{"formula": "alpha-cristobalite SiO2 (101) surface carrying 4.9 × 10¹⁴ single silanols/cm²", "case": "band of the O-H stretch of OH bonded to Hf and Si (one mode per cell) at the reacting site before the step O-Hf(OMe)3* → O-HfH(OMe)2* + H2C=O (earlier: Hf(OMe)4 monomer binds at O-H and loses OMe as MeOH), 1.6 nm² cell", "xc": "rev-vdW-DF2", "remark": "not checked against measurements", "IIR per cell (E ⊥ surface) [km/mol]": 14}
{"formula": "pristine Si(001)(2×1)", "case": "band of the wag of SiH2 bonded to C and Ge (mixed with the rock of CH3 bonded to Si; Si-C stretch of CH3 bonded to Si; one mode per cell) at the reacting site after the step SiH3CH3(g) → SiH2CH3* + H* (at the two atoms of one dimer (bare Si and bare Ge)), 2.4 nm² cell", "xc": "PBEsol", "remark": "not checked against measurements; the product may have lower forms", "IIR per cell (E ⊥ surface) [km/mol]": 10}